Calculated properties

When a film of AlGaAs₂ (112) [zincblende (110)] on zinc silicon arsenide (110), coincidence cell 3 is calculated with r2SCAN+rVV10 (remark: not checked against measurements), the hole barrier from the film into the substrate is -0.12 eV and the electron barrier from the substrate into the film is -0.08 eV.

We ran r²SCAN on a MoSb electrode on amorphous hafnium oxide (remark: a learned potential made the glass) and found that its vacuum work function of the separated metal slab is 4.492 eV and its unrelaxed work of separation is 0.266 J/m^2.

When a film of cesium oxide (0001) on barium tungstate (112) is calculated with r2SCAN+rVV10 with HSE06 band edges, the hole barrier from the film into the substrate is 5.21 eV and the electron barrier from the substrate into the film is 1.26 eV.

When lithium gallate (100) with a molybdenum (110) overlayer is calculated with r2SCAN+rVV10, the interfacial separation is 1.91 Å.

We ran r2SCAN+rVV10 on the YMg (100)/bismuth triiodide (0001) interface and found that its shortest interatomic distance across the interface is 2.86 Å and its interface dipole potential step ΔV is -0.73 eV.

We ran r2SCAN+rVV10 on the zinc gallate (110)/titanium nickel tin (110) interface and found that its work of separation (WoS) is 2.50 J/m^2, its shortest interatomic distance across the interface is 1.82 Å and its interface dipole potential step ΔV is 0.84 eV.

When F-43m InP(110) on F-43m CdSe(110) is calculated with r2SCAN+rVV10, the hole barrier from the film into the substrate is 0.33 eV.

We ran r²SCAN on the Ti₂Ga/AlGaN₂ (101̄0) metal-semiconductor junction and found that its interfacial energy per unit area (γ_int) is -0.08 J/m^2.

We ran r2SCAN+rVV10 on the gallium germanium telluride (0001)/barium triselenide (100) interface and found that its work of separation (WoS) is 0.31 J/m^2, its shortest interatomic distance across the interface is 3.29 Å and its interface dipole potential step ΔV is -0.21 eV.

When amorphous Ga0.8Ba0.2O1.4 on 4H-SiC is calculated with dielectric-dependent PBE0 (remark: a learned potential made the glass), the calculated insulator band gap is 5.282 eV.

We ran r2SCAN+rVV10 on Ir(001) on Si2N2O(010) (sinoite structure) (remark: this method failed its lab check) and found that its interfacial cleavage energy is 2.78 J/m^2, its work of adhesion (limited to the metal's work of cohesion) is 2.78 J/m^2 and its contact angle θ is 103 degrees.

When a Ba₃Pt electrode on amorphous zirconia is calculated with r²SCAN (remark: a learned potential made the glass), the vacuum work function of the separated metal slab is 2.341 eV.

We ran r2SCAN+rVV10 on niobium pentoxide (100) with a gold (001) overlayer (remark: this method failed a lab check: a work of adhesion's change between two substrates) and found that its interfacial cleavage energy is 0.64 J/m^2, its work of adhesion (limited to the metal's work of cohesion) is 0.64 J/m^2 and its contact angle θ is 123 degrees.

We ran r²SCAN on a HfMn electrode on amorphous hafnium oxide (remark: a learned potential made the glass; this method failed a lab check: effective work function on HfO₂) and found that its effective work function is 3.586 eV.

We ran r²SCAN on the RuZn₃/4H-SiC (0001) metal-semiconductor junction and found that its interfacial energy per unit area (γ_int) is 1.31 J/m^2.

When the hafnium carbide/germanium (110) metal-semiconductor junction is calculated with r2SCAN with HSE06 band edges (remark: this method failed its lab check), the Schottky barrier to the conduction band is 0.55 eV and the Schottky barrier to the valence band is 0.10 eV.